DFT results

Compound  Symmetry  Case  Functional  Remark  Result
In₂TeO₆  P321, No. 150  Oᵢ defect  r²SCAN with HSE06 band edges  -  unpaired electrons (charge +2) 0.00; unpaired electrons (charge +1) 1; unpaired electrons (charge 0) 0.00; unpaired electrons (charge -2) 0.00
InAl₃As₄  P-43m, No. 215  Si_Al defect  r²SCAN with HSE06 band edges  further charges may be stable  transition level above valence band (+1/-1) 2.02 eV; transition level below conduction band (+1/-1) 0.16 eV
ZnTe  -  Ga migration by the interstitial mechanism, zinc-blende, charge +1  r2SCAN meta-GGA  this method missed its lab check  migration barrier (in all three dimensions) 1.16 eV
Na₈Ga₂O₇  P2₁/c, No. 14  V_O defect, at (0.04, 0.65, 0.61) on a 4e lattice site  r²SCAN with HSE06 band edges  further charges may be stable  emission width at 300 K (electron capture at charge +2) 0.61 eV